Computed values

PBE+D3(BJ) gives NbSSe (space group P-6m2) (-0.75% (0001) biaxial strain) a strain-induced change in total energy of 1.633 meV per atom and an average of the two in-plane principal stresses (tension taken as positive) of -1.620 GPa.